First-principles data

Task: estimate the DFT (r2SCAN) result for CoRhPt$_{4}$ (#65) (1/1 SL).
Answer: average nearest-neighbor distance around Co (CN = 12) 2.704 Å

Task: estimate the DFT (r2SCAN) result for Cr$_{2}$Ir$_{2}$CoNi (#2) (2/2 SL).
Answer: average nearest-neighbor distance around Co (CN = 12) 2.549 Å